Computed values

K3TaNb2O9 [P4mm]; SevenNet-0 (machine-learned potential); mean atomic volume: 13.5 Å³ per atom